DFT results

At the HSE06 hybrid DFT level, Au on Si's site next to Sn on Si's site in diamond cubic Si (Fd-3m) (charge +1, spin 1, about C3v symmetry, nucleus: Au with 3 Si at 2.42 Å and 1 Sn at 2.70 Å, part of the defect and with the most spin) (remark: transition-metal guests' couplings missed their lab check; the ground state is unsure; the orbital term is left out, and may be large) shows a principal ¹⁹⁷Au hyperfine value (smallest in size) of -24.2 MHz, a principal ¹⁹⁷Au hyperfine value (middle in size) of -24.2 MHz, a principal ¹⁹⁷Au hyperfine value (largest in size) of -56.3 MHz and a core-polarization part of the isotropic ¹⁹⁷Au hyperfine coupling of -1.72 MHz.